Formula; Symmetry; Case; Theory; Remark; Substitution energy [eV]
Pd6MnCr; P4/mmm; Fe substituting for Cr, site fraction 1/4; r²SCAN; -; -0.2
AlCu2Ti; Fm-3m; Nb substituting for Ti, site fraction 1/8; PET-OMAD-S (machine-learned potential); -; 0.9
GeBi4Te7; P-3m1; Y substituting for Bi (site 2 of 2), site fraction 1/16; r2SCAN+rVV10; -; -3.4
SrPtH4; Immm; Au substituting for Pt, 1 in 6; r²SCAN; doubtful; 2.0
Ga3Al2P5; C2; Sn substituting for P (site 3 of 3), 1 in 15; r2SCAN+SOC; -; 2.8
Sb4Te3; R-3m; Zr substituting for Sb (6-fold site), site fraction 1/16; r²SCAN; -; -1.9
Mg2SiO4 (magnesium orthosilicate); P-3m1; Bi substituting for Mg (site 2 of 2), site fraction 1/12; r²SCAN; -; 8.2
Pb7S5Se2; C2/m; Sn substituting for Pb (site 1 of 4), 1 in 21; r2SCAN+rVV10+SOC; doubtful: it includes the strain energy of another functional's geometry; 0.3
A15 Nb3Si; -; Sb substituting for Si, site fraction 1/8; optB88-vdW; doubtful: it includes the strain energy of another functional's geometry; 0.6
Sr2Pd3; C2/c; Ba substituting for Sr, 1 in 12; rev-vdW-DF2; doubtful: it includes the strain energy of another functional's geometry; 0.2
AlIn2BP4; Amm2; Ga substituting for Al, site fraction 1/4; GGA-PBEsol; -; 0.4
Sr2Ir3O8; C2/m; N substituting for O (site 3 of 3), 1 in 16; GGA-PBEsol; -; 2.6